Simulation summary

## aluminium oxyfluoride [Pnma]
r2SCAN results
mean atomic volume: 10.3 Å³/atom

## LaCu<sub>7</sub>In<sub>6</sub>O<sub>14</sub> [R-3]
HSE06 results
ΔE<sub>f</sub>: -1.36 eV per atom

## BiRhTe [P3m1]
r2SCAN+D4 results
ΔE<sub>f</sub>: -0.24 eV per atom

## Pd<sub>33</sub>Se<sub>4</sub> [Cmmm]
r2SCAN+rVV10 results
remark: the magnetic order is undecided
largest local moment: 0.46 Bohr magnetons
saturation magnetization: 0.17 T
modulus of the electron spin polarization P(E<sub>F</sub>): 53 %
FM stabilisation energy against the most favourable competing order: 0.0 meV per magnetic atom

## NaTaTe<sub>2</sub> [P2<sub>1</sub>/m], (10-3) facet
r2SCAN+rVV10 results
surface energy σ: 0.50 J/m^2

## ZrGe<sub>8</sub>Si<sub>3</sub>Se<sub>24</sub> [C2], (100) facet
r2SCAN+rVV10 results
ionization potential: 5.80 eV

## Zr<sub>5</sub>Pd<sub>4</sub>CuSn<sub>5</sub> [Imm2]
r2SCAN results
ΔE<sub>f</sub>: -0.75 eV per atom

## K<sub>12</sub>Mg<sub>11</sub>AlTe<sub>12</sub>SCl<sub>11</sub> [P1]
HSE06 results
calculated energy gap including spin-orbit interaction: 3.27 eV

## Mg<sub>4</sub>AsTe<sub>2</sub>I [I-42m]
r2SCAN+rVV10 results
calculated band gap: 2.52 eV

## germanium(IV) sulfide [P-3m1]
r2SCAN results
ΔE<sub>f</sub>: -0.26 eV per atom
lab value: GeS2 (phase not stated): formation enthalpy -125.4 kJ/mol, or -0.4332 eV/atom (298 K)

## VNi<sub>20</sub>Al<sub>2</sub>B<sub>6</sub> [Fm-3m]
r2SCAN results
K<sub>0</sub>: 243 GPa

## Be<sub>2</sub>Ge<sub>2</sub>AsP<sub>3</sub> [C2], B on the Ge site
a hydrogen-like model (on r2SCAN's band mass) results
remark: a hydrogen-like estimate
depth of the defect's deepest level from the nearer band edge: 0.04 eV
B acceptor binding energy measured from the VBM: 0.04 eV

## KBa7V4O16TeI [Cm]
r2SCAN results
modulus of rigidity: 15 GPa
elastic modulus (E): 39 GPa

## Sc7As3Se [P4/nmm]
r2SCAN results
remark: the magnetic order is undecided
largest local moment: 0.34 Bohr magnetons
saturation magnetization: 0.07 T
modulus of the electron spin polarization P(E<sub>F</sub>): 22 %
FM stabilisation energy against the most favourable competing order: 0.0 meV per magnetic atom

## Bi₂CuSbO₄(TeO₃)₂ [P1̄], (110) facet
r2SCAN results
ionization potential: 4.61 eV

## ordered Mg<sub>0.2</sub>Zn<sub>0.8</sub>S [Pmn2<sub>1</sub>]
r2SCAN results
density ρ: 3.80 g cm⁻³
energy relative to the most stable decomposition products: 44 meV/atom
energy of cohesion: 3.31 eV per atom